Within HSE, the (10-10) surface of ZrRhAs in P-62m (17.2 Å film) (remark: doubtful: the cell's symmetry or starting geometry may have kept it from a lower structure) is found to have a DOS within ~0.2 eV of E_F of 0.352 states/eV per atom.
WRuNi2 in I-4m2, tetragonal was studied in GGA-PBEsol, where its DOS within ~0.2 eV of E_F equals 0.887 states/eV per atom, its mean Fermi velocity ⟨v_F⟩ equals 2.777 10⁵ m/s, its Hill shear modulus equals 117.8 GPa, its Hill Young's modulus E_H equals 311.6 GPa, its single-crystal elastic constant C11 equals 372.3 GPa and its single-crystal elastic constant C12 equals 252.5 GPa.
Within HSEsol, the (10-10) facet of Mg3Pt2PdGa3 in P-62m, hexagonal (slab thickness = 12.0 Å) (remark: doubtful) is found to have a DOS within ~0.2 eV of E_F of 0.299 states/eV per atom.
Within HSE, the (10-10) surface of La3In2Ga in P-3m1 (14.1 Å film) is found to have a DOS within ~0.2 eV of E_F of 0.386 states/eV per atom.
The (001) surface of NbW6Mo5 in Immm (20.1 Å film) was studied in HISS (remark: doubtful), where its DOS within ~0.2 eV of E_F equals 0.453 states/eV per atom.
Within HISS, the (100) facet of BaMnRhP2 in I-4m2, tetragonal (slab thickness = 5.9 Å) is found to have a DOS within ~0.2 eV of E_F of 0.180 states/eV per atom, a spin polarization ratio near the Fermi energy of 4.99 % and a maximum local spin moment of 3.828 Bohr magnetons.
Within BEEF-vdW, Ag4Zn5Al in P4/mmm, tetragonal is found to have a DOS within ~0.2 eV of E_F of 0.274 states/eV per atom.
The (010) surface of Ba2Al in C2/m (9.1 Å film) was studied in MS-B86bl, where its DOS within ~0.2 eV of E_F equals 1.179 states/eV per atom.